DFT-LDA gives V2Mo2SeTe7 (No. 156) (remark: doubtful: it includes the strain energy of another functional's geometry) a formation energy of -0.3 eV/atom.